Computed values

We ran HSE06 with spin-orbit coupling on 4H-SiC (P63mc) and found that its Eg,dir − Eg (HSE06+SOC) is 1.24 eV and its SOC-induced band gap narrowing (HSE06) is 0.01 eV.
When YRh₃O₆ (C2/m) is calculated with r2SCAN, the bulk elastic modulus is 145 GPa.